First-principles data

Calculations on BaPbF4 (P4/mmm) with DFT-r2SCAN yield an atomic volume of 18.5 Å³/atom.

With DFT-PBEsol, we obtain for Sn3Pb5O12 (P1) an atomic volume of 14.7 Å³/atom.

With rev-vdW-DF2, we obtain for Mo2P3 (P-6m2) an atomic volume of 15.5 Å³/atom.

Calculations on Hf4RhIn (P4/mmm) (+1.2% biaxial strain in the (001) plane) with DFT-r2SCAN yield an atomic volume of 20.5 Å³/atom.

With DFT-r2SCAN, we obtain for B2Al3N3P2 (R3m) an atomic volume of 11.4 Å³/atom.

With DFT-r2SCAN, we obtain for In3BO3 (P63/m) an atomic volume of 17.1 Å³/atom.

With TPSS, we obtain for HfPdNiAl (F-43m) an atomic volume of 15.1 Å³/atom.

Calculations on Rh2CuPb (Fm-3m) with SCAN yield an atomic volume of 15.1 Å³/atom.

With DFT-r2SCAN, we obtain for zinc-blende beryllium telluride (+0.5% uniaxial strain along [001]) an atomic volume of 22.7 Å³/atom.

With DFT-r2SCAN, we obtain for RuPdP (F-43m) an atomic volume of 14.3 Å³/atom.

With DFT-r2SCAN, we obtain for Ti3W3Au2 (R32) an atomic volume of 16.1 Å³/atom.

With DFT-HSE06, we obtain for NbNi2 (Cmcm) (+0.8% biaxial strain in the (001) plane) an atomic volume of 13.0 Å³/atom.